DFT results

According to DFT-HSE06, Rh3W (No. 221) has a B0 of 327 GPa. At the DFT-r2SCAN level, InBa2O3Br (No. 129) shows a formation energy from the elements of -2.5 eV per atom. At the AM05 level, Hf3Ni4Zn2 (C2/m) shows a mean density of states in a window of roughly ±0.2 eV centred on EF of 0.679 states/eV per atom. Measurements on InP (F-43m) find a band gap of 1.35 eV (300 K). At the DFT-r2SCAN level, zinc-blende InP (F-43m) shows a calculated E_gap of 1.0 eV. According to DFT-HSE06, WSi2C3 (No. 36) has a calculated E_gap of 0.0 eV. According to DFT-r2SCAN, Ir4NbMg3 (No. 123) has a mean density of states in a window of roughly ±0.4 eV centred on EF of 0.249 states/eV per atom. At the DFT-r2SCAN level, LiIrSe2 (P-3m1) (at 4 GPa) shows an atomic volume of 17 Å3/atom. At the DFT (LDA) level, C7H8O2Te (No. 2) shows a hole effective mass (harmonic mean over directions) of 2.095 m0. According to r²SCAN+D3(BJ), BiAs2Te3 (P-3m1) has a formation energy from the elements of 0.0 eV per atom. At the DFT-PBEsol level, Cd2Sn2AsSb3 (C2) shows a formation energy from the elements of 0.0 eV per atom. At the r²SCAN+D3(BJ) level, C12H12I4CuN2 (No. 2) shows an atomic volume of 14 Å3/atom. At the DFT-r2SCAN level, KRb5Cu2Br4 (C2/m) (on the lattice of KRb5Au2Br4) shows a G_VRH of 6.30 GPa, an E_Hill of 16.15 GPa, a Hill-averaged Poisson ratio of 0.283, a longitudinal sound velocity vl (polycrystalline) of 2.594 km/s and a transverse wave speed cT in a polycrystalline solid of 1.427 km/s. At the DFT-PBEsol level, Fe3Ta2Zr (No. 123) (alternating spin-up and spin-down (100) planes) shows a mean density of states in a window of roughly ±0.4 eV centred on EF of 0.887 states/eV per atom, a maximum local spin moment of 0.911 μ_B and a total energy with respect to the ferromagnetically initialised solution of 9.60 meV per Fe atom. At the MACE-MPA-0 (machine-learned potential) level, FeB4 (Pnnm) (+3% uniaxial strain along [010]) shows an E(ε) − E(0) of 11.34 meV per atom and a uniaxial stress (+ tensile, − compressive) of 16.71 GPa. At the PET-MAD-S 1.6 (machine-learned potential) level, CuAuS (No. 63) (remark: without LO-TO splitting) shows a highest Γ-point phonon frequency of 351 1/cm. According to WC, RhSrRbF6 (No. 216) has a me* of 1.89 m0.